revTPSS predicts that inverse Heusler GaFeMn2 in F-43m, #216 has a N(E) within ~0.2 eV of E_F of 0.882 states/eV per atom, a Fermi-surface average of v_F of 1.718 10⁵ m/s, a spin polarisation near the Fermi level of 26.43 % and a max. atomic spin moment m_s of 3.033 Bohr magnetons.
DFT-r2SCAN gives AlGaSb2 in Pmm2, #25 a compression modulus of 55 GPa.
DFT-r2SCAN predicts that Li3NaCs4Se4 in I-42m, #121 (remark: doubtful) has a m_e* of 0.74 m₀.
DFT-PBEsol gives AgAuMg2 in Fm-3m, #225 an elastic tensor component C44 of 59.29 GPa, a Poisson's ratio (Voigt–Reuss–Hill average) of 0.327, a polycrystalline P-wave velocity of 3.897 km/s, a polycrystalline transverse sound velocity of 1.974 km/s and a Debye temperature from elastic wave velocities of 254.4 K.
DFT-r2SCAN gives ScYRb2Se4 in P2/m, #10 (+2.4% [001] uniaxial strain) a calculated band gap E_g of 1.92 eV.
PET-OMAD-S (machine-learned potential) gives Cd3HgSe2Te2 in Cmm2, #35 a lowest zone-center optical phonon frequency (negative if imaginary) of 18.31 cm⁻¹.
DFT-r2SCAN predicts that NaLi3HfS4 in P-43m has a m_e* of 1.07 m₀.
DFT (LDA) gives ilmenite MnCoO3 a N(E) within ~0.2 eV of E_F of 0.644 states/eV per atom and a max. atomic spin moment m_s of 2.476 Bohr magnetons.
DFT-PBEsol gives ZrCoGa5 in P4/mmm a calculated band gap E_g of 0.00 eV.
DFT-PBEsol gives KNa2Sb in Fm-3m a lowest zone-center optical phonon frequency (negative if imaginary) of 91.40 cm⁻¹, an average κ_L at 300 K of 1.164 W m-1 K-1 and a directionally averaged lattice thermal conductivity at 300 K without isotope scattering of 1.165 W m-1 K-1.
vdW-DF-C09 predicts that Pb2SnSe3 in P-3m1, #164 has a heat of formation of -0.58 eV atom⁻¹.
DFT-HSE06 predicts that Co2Pt2IrAl in P4mm has a heat of formation of -0.47 eV atom⁻¹.
DFT-r2SCAN gives CaTe (calcium monotelluride) in P63/mmc, #194 (relaxed at 1.5 GPa from wurtzite) a calculated direct band gap of 2.929 eV.
r2SCAN+D3(BJ) predicts that In2K2SiGe3O12 in P1, #1 (remark: doubtful: it includes the strain energy of another functional's geometry) has a heat of formation of -2.13 eV atom⁻¹.
DFT-r2SCAN predicts that AuNb7 in P4/mmm, #123 (at a pressure of 16 GPa) has a lattice parameter a of 6.351 angstrom, a c-axis length of 3.292 angstrom, a ρ of 10.60 g/cc, a mean nearest-neighbour distance of 2.765 angstrom, a shortest bond length from Au to its first coordination sphere of 2.823 angstrom and a maximum first-shell bond length around gold of 3.292 angstrom.
PET-MAD-S 1.6 (machine-learned potential) gives Sr4SbBiO in I4mm, #107 a lowest zone-center optical phonon frequency (negative if imaginary) of 60.60 cm⁻¹, an average κ_L at 300 K of 2.201 W m-1 K-1, a phonon thermal conductivity κ_ph in the plane normal to c at 300 K of 2.713 W m-1 K-1, a κ_L along the c axis at 300 K of 1.177 W m-1 K-1 and a directionally averaged lattice thermal conductivity at 300 K without isotope scattering of 2.206 W m-1 K-1.
DFT-PBEsol predicts that Ga3AlRu6W2 in I4mm, #107 has a ρ of 12.18 g/cc, a mean nearest-neighbour distance of 2.600 angstrom, a lattice parameter a of 4.248 angstrom, a c-axis length of 18.28 angstrom, an average nearest-neighbor distance around Al (CN = 14) of 2.773 angstrom and an average nearest-neighbor distance around Ga (CN = 14) of 2.773 angstrom.
DFT-r2SCAN gives PtRu3Y2 in R-3m, #166 a volume per atom of 17.9 Å³/atom.
r2SCAN+rVV10 gives Sr2AlNbO6 (strontium aluminum niobate) in P4/mmm, #123 a hole conductivity effective mass (directional harmonic mean) of 1.266 m₀.
HISS predicts that CaCo2SiSn in I4mm, #107 has a N(E) within ~0.2 eV of E_F of 0.207 states/eV per atom.
DFT-PBEsol gives Ca4PSbO in I4mm, #107 (remark: without LO-TO splitting) a highest phonon wavenumber at q = 0 (without LO–TO splitting) of 397 cm⁻¹.
DFT-PBEsol predicts that ZnCoB in P4/nmm has a bulk resistivity at room temperature of 14.4 micro-ohm cm.
DFT-PBEsol predicts that Cd2GeO4 (cadmium orthogermanate) in C2/m, #12 (remark: doubtful) has an average ε_∞ of 6.096 and a n_∞ (orientational average) of 2.469.
r2SCAN+D3(BJ) predicts that 1T-tantalum(IV) selenide (-2% [1-100] uniaxial strain) has a ⟨ε_⊥⟩ of 0.403 %.